Computed values

atomic H adsorbed on Al-terminated D023-ZrAl3(110); r²SCAN+rVV10//rev-vdW-DF2 (remark: the same calculation in rev-vdW-DF2 missed its lab check); energy of formation from H₂(g): -0.32 eV
Al(hfac) adsorbed on Rh(100), hfac: hexafluoroacetylacetonate; r²SCAN+rVV10//rev-vdW-DF2 (remark: the same calculation in rev-vdW-DF2 missed its lab check); formation energy referenced to solid Al and gas-phase H₂O, CH₄, HF and H₂: 5.80 eV